Computed values

According to VASP (PBEsol with hybrid band edges), sodium-doped CuI (10^15.1 cm⁻³) codoped with cadmium (10^15 cm⁻³) and grown at T = 350 °C with anion share 0.75 has a log10 of the holes per cm³ of 19.14, an acceptor level of 0.150 eV, a log10 of the solubility per cm³ of 17.27 and a supersaturation of -0.269 eV.
At the r²SCAN level, BaIr2P2 [I4/mmm] shows a net magnetic moment of 0.00 μB per atom.
At the GGA-PBE level, CeAs [Fm-3m] shows a net magnetic moment of 0.38 μB per atom.
At the HSE06 defect energies with PBEsol corrections in mass action level, 10^18 cm⁻³ Al-doped 4H-SiC from growth at 1800 °C and anion share 0.8 shows a log10 of the holes per cm³ of 17.05, a log10 of the compensating charge per cm³ of 12.74, a log10 of the solubility per cm³ of 19.77 and a supersaturation of -1.32 eV.
According to r²SCAN, Zr6Au2O [No. 14] has a density of 9.05 g/cm³, an energy above competing phases of 30 meV/atom, a cohesive energy of 5.81 eV/atom and a states at Fermi level of 0.75 per eV per atom.
According to r²SCAN, cubic inverse perovskite Ca3SiO (211) has a surface energy of 1.06 J/m².
According to GGA-PBE, La3Si2 (201) [No. 127] has a surface energy of 0.88 J/m².
According to r²SCAN, UZrCo2 [No. 225] has a calculated band gap of 0.00 eV.
At the r²SCAN+rVV10 level, RhSbF8 (001) [No. 12] shows a surface energy of 0.06 J/m².
According to DD-r²SCANH with spin-orbit coupling, Ba2YBiO6 [No. 148] has an excess of the least direct gap over the band gap by DD-r2SCANH of 0.00 eV.
According to HSE06+D3, CdBr2 [No. 166] has a calculated band gap of 4.09 eV.
According to r²SCAN, Gd2Ni2Pb [Cmmm] has a density of 10.03 g/cm³, an energy above competing phases of 27 meV/atom, a cohesive energy of 4.51 eV/atom and a states at Fermi level of 0.66 per eV per atom.
According to r²SCAN, LiAlSiO4 [Imma] has a formation energy of -2.94 eV per atom. As measured, LiAlSiO4 (eucryptite) has a formation enthalpy of -507.1 kcal/mol (298 K).
At the DFT code (PBE, 216 sites) level, NV⁻ in 3C-SiC with side Sn+Sn+Sn shows a zero-field splitting D of 1269 MHz, a rhombic splitting E of 0.444 MHz, a contact coupling a of ¹³C at C1 of 85.5 MHz and a dipolar coupling b of ¹³C at C1 of 20.6 MHz.
According to r²SCAN, La2OsSiAs [No. 129] has a volume of 25.6 Å³ per atom.
According to r²SCAN, Na2VPN4 [No. 82] has a formation energy of -0.85 eV per atom.